## monoclinic Lu$_2$O$_3$ [C2/m]
PBEsol results
avg. 1NN shell distance (Lu site): 2.263 Å